* Tl4ZrSe4 (thallium zirconium selenide) [C2/m, #12]: r²SCAN+rVV10 average interlayer spacing 7.030 Å